{"formula": "Na2LiSb", "sg": "P63/mmc", "case": "gap: HSE06, wavelength: 760, thickness: 500", "xc": "an independent-particle absorption spectrum (r2SCAN, shifted to HSE06's gap)", "remark": "on HSE06's gap", "optical absorption coefficient α at 760 nm [per μm]": 1.64, "photovoltaic efficiency limit for an absorber thickness of 500 nm [%]": 28.5}